Calculated properties

Zn2SnGeP4 in I-4; PBEsol+D3; calculated widest gap near the Fermi level: 1.075 eV; calculated gap between filled and empty levels: 1.075 eV
PtSe2 in R-3m, sheet, 3 layers; r2SCAN; ionization potential: 5.23 eV
Ta2Nb5, (0001) thin film, film thickness ~13 Å, {111}-oriented with respect to the parent cubic axes, Mo in place of the outermost Ta; WC; density of states within about 0.2 eV of the Fermi level: 1.167 states/eV per atom
Ca3AuIn3Ge2 in P31m, neutral missing In atom, 27-atom supercell, elemental reference states; PET-OMat-S (machine-learned potential); formation energy: 1.10 eV
MgSc2Si2 in P4/mbm; r2SCAN; lattice constant a: 6.889 Å; lattice constant c: 3.927 Å
Mo2Ru3Co3 in P-6m2, neutral missing Co atom, supercell of 24 atoms; r2SCAN; density of states within about 0.4 eV of the Fermi level: 0.926 states/eV per atom
PtAg3Zn4(110) slab in P4/mmm, film thickness 10.2 Å; HSE06 (remark: doubtful); density of states within about 0.2 eV of the Fermi level: 0.304 states/eV per atom
Mg2Sn2GeO8(100) slab in C2/m, film thickness 15.0 Å; HSE06; ionization potential: 7.26 eV
SnZrO3 in R-3, neutral missing O atom, supercell of 40 atoms; CAM-B3LYP; calculated gap between filled and empty levels: 4.464 eV
CaAuAl in Pnma, neutral missing Ca atom, supercell of 24 atoms; rev-vdW-DF2; density of states within about 0.4 eV of the Fermi level: 0.445 states/eV per atom
HfTiAg2(110) slab in P4mm, film thickness 7.1 Å; PBEsol; density of states within about 0.2 eV of the Fermi level: 1.056 states/eV per atom
ZnN6 in P1, neutral Zn vacancy, 28-atom cell; PBEsol (remark: doubtful: it relaxed to a cell whose proportions differ from the given one's by over 8%); net spin moment of the cell: 2 μB; largest spin moment on one atom: 0.144 μB
In3Ga2As2Sb3(100) slab in I-4m2, film thickness 8.7 Å; optB88-vdW (remark: doubtful: it includes the strain energy of another functional's geometry); surface energy: 0.50 J/m2
LaPdAuGe2 in P4/nmm, (100) surface, 8.8 Å film; r2SCAN; mean distance to the nearest neighbour: 2.668 Å; distance between the film's outermost nuclei: 6.840 Å; shortest distance between two atoms: 2.459 Å
Ca2Au3Sn2 in C2/m, neutral Ca antisite on the Au site (3-fold site), supercell of 42 atoms; PBEsol; density of states within about 0.4 eV of the Fermi level: 0.336 states/eV per atom
KAg3Te2(100) slab in C2/m, film thickness 15.7 Å; r2SCAN; surface energy: 0.44 J/m2